Q: What does MACE-MPA-0 (machine-learned potential) give for Au8Zn2Cd (#12) (remark: without LO-TO splitting)?
A: The highest-frequency Γ mode without LO–TO splitting is 147 1/cm.